Calculated properties

Formula	System	Theory	Remark	Ru 3d5/2 core-level shift with respect to the substrate line [eV]	Ru 3d5/2 BE shift from the substrate line (initial-state part only) [eV]	Screening component of the substrate-referenced ruthenium 3d5/2 binding-energy shift [eV]
clean RuAl(110) slab	surface Ru atom (bonded to 6 Al and 4 Ru, and to C and O of the adsorbate; 0.1 Å above the adsorbate-free surface's top heavy atom; one of 3 alike) beside intact adsorbed dicobalt hexacarbonyl tert-butylacetylene, coverage 1.00 per nm²	r2SCAN ΔSCF on r2SCAN+rVV10 geometries	its lab check passed, but had no case like this; at best metastable, as a reacted form is lower	0.30	0.36	-0.06